Simulation summary

| Formula | System | Theory | Remark | Result |
|---|---|---|---|---|
| α-cristobalite SiO2(101) with 4.9 single silanols per nm² | band of the O-H stretch of hydrogen-bonded OH bonded to Si (one mode per cell) at the reacting site before the step O-HfCl3* + iPrOH → O-HfCl2(OiPr)* + HCl (earlier: HfCl4 binds at O-H and loses Cl as HCl), 1.6 nm² cell | DFT-PBEsol | not checked against measurements; rough, from few k-points | I_IR per cell (in-plane, x + y) 770 km/mol |
| (0001) surface of β-Si3N4 bearing 6.0 NH2 and 6.0 NH per square nanometer | band of the rock of CH3 bonded to C (the 2nd highest in wavenumber of 4 such; 4 modes per cell) at the reacting site after the step N-H* + Mo(NtBu)2(NMe2)2 → N-Mo(NtBu)2(NMe2)* + HNMe2, supercell cross-section 1.5 nm² | r2SCAN+rVV10 | not checked against measurements; the product may have lower forms | integrated IR absorption intensity per cell, polarised along the surface normal 0.8 km/mol |
| clean Ru(0001) | band of the bend of CH bonded to two C and Ru (mixed with the C-C stretch of CH bonded to two C and Ru; the 4th highest in wavenumber of 6 such; one mode per cell) at the reacting site before the step C5H5* → C5H4* + H* (earlier: Cp is adsorbed alone), supercell cross-section 1.0 nm² | rev-vdW-DF2 | not checked against measurements | integrated IR absorption intensity per cell, polarised along the surface normal 0.0 km/mol |
| hydroxylated α-Al2O3(0001), with 15.3 bridging OH per nm² | band of the bend of CH bonded to two C and Ru (the 2nd highest in wavenumber of 7 such; one mode per cell) at the reacting site after the step Ru(chd)(CO)3 → Ru(chd)(CO)2* + CO (chd = 1,3-cyclohexadiene), 1.4 nm² cell | DFT-PBEsol | not checked against measurements; the product may have lower forms | integrated IR absorption intensity per cell, polarised along the surface normal 1.1 km/mol |
| clean Si(111)(2×2) with adatoms | band of the symmetric Sn-H stretch of SnH3 bonded to Si (one mode per cell) at the reacting site after the step SnH4(g) → SnH3* + H* (at an adatom and the nearest rest atom (bare Si and bare Si)), supercell cross-section 1.5 nm² | r2SCAN+rVV10 | not checked against measurements; the product may have lower forms | integrated IR absorption intensity per cell, polarised along the surface normal 41 km/mol |
| amorphous InGaZnO4 slab bearing 6.9 OH per square nanometer of surface | band of the Al-O stretch of OH bonded to Al and In (one mode per cell) at the reacting site before the step O-AlCl2* + H2O → O-AlCl(OH)* + HCl (earlier: AlCl3 monomer binds at O-H and loses Cl as HCl), supercell cross-section 1.2 nm² | rev-vdW-DF2 | not checked against measurements; one small patch, and a learned potential made the glass | integrated IR absorption intensity per cell, polarised along the surface normal 41 km/mol |
| Ge(100)-(2×1)-H phase with all dimers doubly occupied as H–Ge–Ge–H | band of the N-C stretch of CH2 bonded to C and N (mixed with the N-C stretch of CH3 bonded to N; the higher in wavenumber of 2 such; one mode per cell) at the reacting site after the step Ge-H* + Hf(NEtMe)4 → Ge-NEtMe* + HfH(NEtMe)3, supercell cross-section 1.3 nm² | r2SCAN+rVV10 | not checked against measurements; the product may have lower forms | integrated IR absorption intensity per cell, polarised along the surface normal 0.9 km/mol |
| amorphous HfO2 with 6.7 OH per nm² | band of the bend of OH bonded to two Hf (the highest in wavenumber of 3 such; one mode per cell) at the reacting site before the step O-H* + SiMe3(NMe2) → O-SiMe3* + HNMe2, 1.2 nm² cell | r2SCAN+rVV10 | not checked against measurements; one small patch, and a learned potential made the glass | integrated IR absorption intensity per cell, polarised along the surface normal 8.0 km/mol |
| AlN(10-10) surface with each top-layer Al capped by one NH2 and each top-layer N by one H | band of the Al-N stretch of NH2 bonded to Al (2 modes per cell) at the reacting site after the step N-H* + Hf(NMe2)4 → N-Hf(NMe2)3* + HNMe2, supercell cross-section 0.9 nm² | r2SCAN+rVV10 | not checked against measurements; noisy force constants; the product may have lower forms | integrated IR absorption intensity per cell, polarised along the surface normal 25 km/mol |
| bare monoclinic ZrO2(-111) | band of the symmetric C-H stretch of CH3 bonded to Si (3 modes per cell) at the reacting site after the step SiMe3(NMe2) → SiMe3* + NMe2*, 1.3 nm² cell | DFT-PBEsol | not checked against measurements; the product may have lower forms; rough, from few k-points | I_IR per cell (in-plane, x + y) 10 km/mol |
| clean Mo(110) | band of the bend of CH bonded to two C and Mo (mixed with the C-C stretch of CH bonded to two C and Mo; bend of CH bonded to two C and two Mo; the highest in wavenumber of 3 such; one mode per cell) at the reacting site after the step C5H5* → C5H4* + H* (earlier: Cp is adsorbed alone), supercell cross-section 1.1 nm² | r2SCAN+rVV10 | not checked against measurements; the product may have lower forms | integrated IR absorption intensity per cell, polarised along the surface normal 0.7 km/mol |